First-principles data

Calculations on ZrTiZn2Cu2In2 in P-4m2 with HSE06 hybrid DFT yield an E_form of -0.10 eV per atom.
Calculations on TaTiZnGa in I-4m2 (on the lattice of ZrTiZnGa) with DFT-LDA yield an average DOS within approximately ±0.2 eV of the Fermi level of 0.594 states/eV per atom and an average electron speed at the Fermi level of 4.130 10⁵ m/s.
With HSE06 hybrid DFT, we obtain for ZnLa2 in Cmcm, No. 63 (lattice parameters set to MgLa2 values) a calculated energy band gap of 0.00 eV.
With GGA-PBEsol, we obtain for fluorite-type AuIn2 (uniaxial strain ∥ [111]: +0.8%) an average DOS within approximately ±0.2 eV of the Fermi level of 0.345 states/eV per atom, an average electron speed at the Fermi level of 11.52 10⁵ m/s, a strain energy of 0.096 meV per atom and a uniaxial stress (tension positive) of 0.344 GPa.
Calculations on NaGeCl3 in R3c, No. 161 (under biaxial strain of +2.25% in the (0001) plane) with r²SCAN+D3(BJ)-ATM yield a lowest optical-branch frequency at the BZ center (negative for an imaginary mode) of 40.37 1/cm, a one-third of the trace of the high-frequency dielectric tensor of 2.796, an orientationally averaged refractive index in the long-wavelength limit of 1.672 and a double refraction (n_e − n_o) of -0.037.
Calculations on CaTiO3 in R3c, No. 161 with r2SCAN meta-GGA yield a density ρ of 3.971 g/cc, a ⟨d_NN⟩ of 1.983 angstrom, a lattice constant a of 5.435 angstrom, a lattice parameter c of 13.34 angstrom and a ⟨d⟩ from the Ca site to its 6 NNs of 2.448 angstrom. In experiments on CaTiO3 (orthorhombic perovskite, Pnma), the density is 4.03 g/cm³ (from X-ray cell).
With DD-RSH-CAM, we obtain for KMg2BO3Cl2 in R32, No. 155 a calculated energy band gap of 9.31 eV.
Calculations on RuBiSe in P21/c, No. 14 with GGA-PBEsol (remark: doubtful) yield an ε_s of 42.5.
With HSE06 hybrid DFT, we obtain for ScCu4Zn in F-43m, No. 216 (remark: without LO-TO splitting) a highest phonon wavenumber at q = 0 (without LO–TO splitting) of 318 1/cm.
Calculations on Cd2ZnSe2Te in I-4m2, No. 119 with DFT-LDA yield a volume per atom of 27.3 A^3/atom.
Calculations on α-VIr in Cmmm with PET-OMat-S (machine-learned potential) (remark: without LO-TO splitting) yield a highest phonon wavenumber at q = 0 (without LO–TO splitting) of 310 1/cm.
Calculations on Zn3PdAg in C2/c (at 7.5 GPa) with r2SCAN meta-GGA yield a first-shell Zn bond distance (max.) of 2.958 angstrom and a ΔV/V of -5.330 %.